Simulation summary

According to DFT (r2SCAN), Ti4Pt4SnSi3 [P-43m] has an E_form of -1.01 eV atom⁻¹.
At the hybrid DFT (HSE06) level, WRuPtNi [I-4m2] shows an E_form of -0.15 eV atom⁻¹.
At the r2SCAN+rVV10 level, Pt3Au2Cu [P-3m1] shows an E_form of -0.05 eV atom⁻¹.
At the DFT (LDA) level, AuZnIn2 [P63/mmc] (remark: doubtful: it includes the strain energy of another functional's geometry) shows an E_form of -0.03 eV atom⁻¹.
At the PET-MAD-S 1.6 (machine-learned potential) level, Au2AgAl [P4/mmm] shows an E_form of -0.24 eV atom⁻¹.
According to mBEEF, Ba2Zn2SiGe [P-6m2] (remark: doubtful: it includes the strain energy of another functional's geometry) has an E_form of -0.47 eV atom⁻¹.
At the DFT (r2SCAN) level, WPd2 [I4/mmm] shows an E_form of 0.12 eV atom⁻¹.
At the PET-OMAD-S (machine-learned potential) level, Sc3ZrSn2 [P-4m2] shows an E_form of -0.62 eV atom⁻¹.
At the rVV10 level, NbWS2Te2 [P-6m2] shows an E_form of -0.56 eV atom⁻¹.
According to BLYP, Ir2MnAl [P4/mmm] has an E_form of -0.60 eV atom⁻¹.
According to hybrid DFT (HSE06), ordered FeCo2Al0.5Ga0.5C [I4/mmm] (remark: doubtful) has an E_form of -0.02 eV atom⁻¹.
At the DFT (r2SCAN) level, ScIn2N3 [P3m1] shows an E_form of -0.70 eV atom⁻¹.
According to hybrid DFT (HSE06), IrAl3 [Pm-3n] (remark: doubtful: it includes the strain energy of another functional's geometry) has an E_form of -0.75 eV atom⁻¹.
According to optPBE-vdW, LaCdSi2 [P-3m1] has an E_form of -0.34 eV atom⁻¹.
At the DFT (LDA) level, RbCdBiF6 [P312] (remark: doubtful: it includes the strain energy of another functional's geometry) shows an E_form of -2.53 eV atom⁻¹.
At the WC level, BaAuSi3 [I4mm] shows an E_form of -0.44 eV atom⁻¹.
According to SCAN+rVV10, NbIO4F2 [P1] has an E_form of -2.02 eV atom⁻¹.
At the hybrid DFT (HSE06) level, IrCuAl2 [Cmme] (remark: doubtful: it includes the strain energy of another functional's geometry) shows an E_form of -0.80 eV atom⁻¹.
According to vdW-DF-C09, TiVMo2O6 [R3] (remark: doubtful: it includes the strain energy of another functional's geometry) has an E_form of -2.40 eV atom⁻¹.
At the vdW-DF3-opt1 level, ordered ZrSe0.75S0.25 [I4mm] shows an E_form of -1.41 eV atom⁻¹.
At the hybrid DFT (HSE06) level, TiRu2PtAl2 [Cmmm] shows an E_form of -1.11 eV atom⁻¹.
At the MACE-MPA-0 (machine-learned potential) level, KGaH4 [F-43m] shows an E_form of -0.25 eV atom⁻¹.
According to MACE-MPA-0 (machine-learned potential), MoRu2 [Cmcm] has an E_form of -0.01 eV atom⁻¹.
At the hybrid DFT (HSE06) level, CaGeIn4O8 [R3m] shows an E_form of -1.70 eV atom⁻¹.